Computed values

compound & case & functional & remark & energy relative to the preferred form with site symmetry m [eV] & mean NN distance dNN of Bi [Å] & smallest interatomic separation between Bi and its nearest neighbors (NN) [Å] & longest bond length around Bi [Å] & distance of Bi from the ideal lattice position [Å] \\
\hline
Bi-doped β-Ga2O3 (C2/m, 4.17% of Ga sites substituted, 1.6×10²¹ cm⁻³) & periodic array of neutral dopants, site beside 6 O, at the undoped r2SCAN lattice, second-lowest competing form, moved to the site beside 4 O, site symmetry m & r²SCAN & not checked against measurements & 0.54 & 2.129 & 2.104 & 2.178 & 0.06 \\